Computed values

- BaPdAlSi2 [I-4m2, #119], lanthanum substitutional on barium, 1 in 5: LAK (remark: doubtful: it includes the strain energy of another functional's geometry) substitution energy E_sub -1.4 eV
- ScHfIr2 [P4/mmm], Ta substituting for Sc, 1 in 8: PET-OMat-S (machine-learned potential) substitution energy E_sub 1.5 eV
- V2MoB4 [Immm], C substituting for B (9-fold site), 1 in 20: PET-MAD-S 1.6 (machine-learned potential) substitution energy E_sub 1.5 eV
- thortveitite-type scandium pyrogermanate [C2/m, #12], copper substitutional on germanium, 1 in 8: r²SCAN+rVV10 substitution energy E_sub 6.3 eV
- Rb2OsF2Br4 [C2/m, #12], oxygen substitutional on fluorine, 1 in 8: HSE06 substitution energy E_sub 1.8 eV
- Pt9ZnIn2 [P4/mmm, #123], cadmium substitutional on indium, 1 in 4: r2SCAN substitution energy E_sub 0.8 eV
- MgPd2Ag [P4/mmm], Li substituting for Pd, 1 in 16: PBEsol substitution energy E_sub -0.1 eV
- Lu2MnSe4 [I41/amd, #141], calcium substitutional on lutetium, 1 in 8: HSE06 (remark: doubtful: it includes the strain energy of another functional's geometry) substitution energy E_sub 2.2 eV
- Ba3CaRh2O9 [P-3m1, #164], aluminum substitutional on rhodium, 1 in 4: r2SCAN substitution energy E_sub -3.9 eV
- NbNiSn [P63/mmc, #194], indium substitutional on tin, 1 in 12: HSE06 substitution energy E_sub 0.4 eV
- antimony selenide, tellurium substitutional on selenium (site 1 of 2) in a sheet, 1 in 18: HSE06 (remark: doubtful: it includes the strain energy of another functional's geometry) substitution energy E_sub 0.3 eV
- Ba3Sc2BiO9 [P-3m1, #164], strontium substitutional on barium (site 2 of 2), 1 in 6: PET-OMat-S (machine-learned potential) (remark: doubtful) substitution energy E_sub 0.0 eV
- SnGe9Si2 [P-4m2, #115], antimony substitutional on tin, 1 in 4: r2SCAN (remark: doubtful) substitution energy E_sub 0.6 eV
- V6PtIn [Pm-3], Pd substituting for Pt, 1 in 4: PET-OMAD-S (machine-learned potential) substitution energy E_sub 1.2 eV
- lanthanum yttrium oxide [P-6m2, #187], barium substitutional on lanthanum, 1 in 6: r2SCAN substitution energy E_sub 4.4 eV
- Ca3SnF2 [Cmcm, #63], silver substitutional on calcium (4-fold site), 1 in 12: SevenNet-0 (machine-learned potential) substitution energy E_sub 2.0 eV
- Fe3Co [C2/m], Zn substituting for Fe (site 2 of 3), 1 in 24: HSE06 (remark: doubtful: it includes the strain energy of another functional's geometry) substitution energy E_sub 0.7 eV
- HfSn2SiO8 [I-4m2], Ge substituting for Si, 1 in 4: PBEsol substitution energy E_sub 3.3 eV
- SrLa5In4 [P4/mmm, #123], gallium substitutional on indium (site 2 of 2), 1 in 16: r2SCAN substitution energy E_sub 0.1 eV
- TiIrAu [C2/m, #12], silver substitutional on iridium, 1 in 12: r2SCAN substitution energy E_sub 1.0 eV
- Hf2GeSiO8 [Cmm2, #35], indium substitutional on silicon, 1 in 4: PBEsol substitution energy E_sub 4.8 eV
- SrPt3 [C2/m], Au substituting for Pt (site 2 of 3), 1 in 27: r2SCAN substitution energy E_sub 0.0 eV
- HfRu3C [Pm-3m], Sc substituting for Hf, 1 in 8: r²SCAN+SOC substitution energy E_sub 0.1 eV
- Zr5Sb4 [P63/mcm], P substituting for Sb (8-fold site), 1 in 16: r2SCAN substitution energy E_sub -1.8 eV
- Ga4P3As [R3m, #160], silicon substitutional on gallium (site 6 of 8), 1 in 24: HSE06 substitution energy E_sub 1.8 eV
- Rh5Ge7 [I4mm], Pb substituting for Ge (site 1 of 3), 1 in 21: r2SCAN substitution energy E_sub 0.8 eV
- Ba2Ag2Se3 [P-1], Ni substituting for Ag (site 2 of 2), 1 in 8: r2SCAN substitution energy E_sub 0.9 eV
- Ru5CuAl6 [C2/m, #12], lead substitutional on aluminum (next to 6 Al, 2 Cu and 6 Ru), 1 in 12: r²SCAN+SOC substitution energy E_sub 3.2 eV
- LaNi2O4 [C2/c], Sr substituting for La, 1 in 4: HSE06 (remark: doubtful: it includes the strain energy of another functional's geometry) substitution energy E_sub 2.8 eV
- zircon-type ScVO4 [I41/amd], Re substituting for Sc, 1 in 6: HSE06 (remark: doubtful: it includes the strain energy of another functional's geometry) substitution energy E_sub 9.0 eV
- Sr3Mg2In9 [C2/m], Ag substituting for In (8-fold site), 1 in 18: SG4 substitution energy E_sub -0.1 eV
- Ba2Ag [P31m], Cd substituting for Ag (site 1 of 2), 1 in 9: r2SCAN substitution energy E_sub -0.3 eV